Simulation summary

## intermetallic BaCu₉Sn₄ (I4/mcm, #140), (001) slab
RPBE results
remark: on (001), C next to Cu, O to Ba, Cu and Sn
RPBE dissociative adsorption energy of CO₂ (adjacent fragments): 0.51 eV

## Sr₃Sn₂O₇ (strontium tin oxide) (I4/mmm, #139)
r2SCAN meta-GGA results
shear modulus of elasticity: 82 GPa
E-modulus: 206 GPa

## Mn₅Fe₅Si₆ (manganese iron silicide) (Amm2, #38)
r2SCAN meta-GGA results
surface energy for the energetically favored orientation and termination: 1.55 J/m2
work function Φ for the most stable facet and termination: 4.42 eV

## Ni₃O₂(BO₃) (Pbam, #55)
r2SCAN meta-GGA results
B0: 203 GPa

## intermetallic Zr₅Bi (Cmmm, #65)
r2SCAN meta-GGA results
magnetic moment: 0.06 μB per atom

## SrCa3Sn4O12 (Pm), (100) surface
r2SCAN meta-GGA results
surface energy γ: 1.42 J/m2

## Ga₂SnTe (gallium tin telluride) (I4̄2d, #122)
r2SCAN+rVV10 results
B0: 47 GPa

## Sr3Nb4O12 (Im-3m), (211) surface
r2SCAN meta-GGA results
surface energy γ: 1.37 J/m2

## intermetallic BaAg₂Al₃ (P6/mmm, #191), (101̄0) slab
r2SCAN meta-GGA results
surface energy γ: 0.75 J/m2

## intermetallic Ta₄FeCu (P4/mcc, #124)
r2SCAN meta-GGA results
volume per atom: 15.8 Å³ per atom

## intermetallic Ca₂Al₃Sn (R3̄m, #166), (101̄7) slab
r2SCAN meta-GGA results
work function: 3.40 eV

## Sc₆IrO₁₂ (scandium iridium oxide) (R3̄, #148)
HSE06 hybrid DFT results
theoretical E_gap: 2.11 eV